DFT results

The (201) face of Bi1 Ni1 Se1 (#198) (ISPIN = 1) was studied in RPBE, where its workfunction equals 4.31 eV.
Within HSE, Cd1 Cu2 Se2 Sn1 Te2 (#42) is found to have a theoretical minimum direct band gap of 0.49 eV.
The (110) face of Ge1 O4 Ti1 (#113) was studied in r²SCAN, where its ionisation energy equals 7.99 eV.
The (10-10) face of K4 O7 P2 (#194) was studied in G0W0@r2SCAN, with the vacuum from r2SCAN (remark: the crystal distorts in a learned potential), where its quasiparticle ionisation energy (IE) from G_0W_0 equals 6.50 eV and its EA (G0W0) equals -0.66 eV.
The (110) face of Ca2 Ge1 Pt2 (#15) was studied in LDA, where its surface formation energy equals 1.11 J/m2.
Within r²SCAN, Cu2 Hf1 Rh1 (#123) is found to have a ρ of 11.82 g cm⁻³, an energy above the convex hull of competing phases of 137 meV/atom, an E_coh of 5.24 eV per atom and a DOS at the Fermi level of 0.84 per eV per atom.
Within r²SCAN, helium at an interstitial site (He_i) in Al1 C1 Ta3 (#63) is found to have a binding energy of an extra helium atom to the host lattice of -4.26 eV, a ΔV_rel(He_i) of 4.6 Å3 and a change in total cell magnetisation on addition of one helium atom of 0.00 Bohr magnetons.
ZnTa2N4 (Fd-3m) was studied in r²SCAN, where its ρ equals 9.66 g cm⁻³, its energy above the convex hull of competing phases equals 30 meV/atom and its E_coh equals 6.21 eV per atom.
Within r²SCAN, F1 Nb3 O12 Sn5 (#176) is found to have a ρ of 4.95 g cm⁻³, an energy above the convex hull of competing phases of 224 meV/atom and an E_coh of 5.37 eV per atom.
Within r2SCANh, Au8 Pd1 S16 Sc7 (#12) is found to have an enthalpy of formation of -1.27 eV per atom.
Within r²SCAN, the (110) face of Li1 Nb2 O5 (#65) is found to have a surface formation energy of 0.52 J/m2.
Within r2SCAN+rVV10, Ag1 In1 Te2 (#122) (ISPIN = 1) is found to have a theoretical bandgap energy of 0.56 eV. Experimentally, Ag1 In1 Te2 (I-42d) has a band gap of 1.0 eV.
The (11-26) face of Al1 Fe1 Mg2 O24 P6 Ti2 (#146) was studied in r2SCAN+U (remark: perhaps lowered by a distortion), where its surface formation energy equals 0.88 J/m2.
Within r²SCAN, the (110) face of Ag4 Ba3 Cd4 (#71) is found to have a surface formation energy of 0.56 J/m2.
The (010) surface of Ag2CdGeTeSe3 (P1) was studied in r2SCAN+rVV10 (remark: may be polar), where its surface formation energy equals 0.43 J/m2.
Within r²SCAN, Lu2MgS4 (Fd-3m) is found to have a theoretical minimum direct band gap of 2.33 eV.